gaseous WCl2(OH)⁺, triplet, cation of: dichloro(hydroxo)tungsten by B2GP-PLYP-D3(BJ)//ωB97X-D3(BJ) (remark: the singlet is spin-contaminated, so the true gap may differ much; a ground state's spin is unsure) -> singlet–triplet splitting ΔEST (singlet minus triplet, no ZPE) 0.06 eV